DFT results

amorphous Si3N4 with 4.3 F and 4.3 NH per nm², reaction F* + BuSH → SBu* + HF (BuSH = butanethiol), 1.16 nm² cell, gas at 10 Pa | transition-state theory on HSE06-D3(BJ)//r2SCAN+rVV10 (remark: not checked against measurements; its edge-sharing tetrahedra may be unusually reactive; one patch of a glass that a learned potential made; the slab has a lower form) | Arrhenius activation energy for desorption of the gaseous product at 250 °C: 0.31 eV | log10 k in s⁻¹ for the product desorption step at 250 °C: 12.0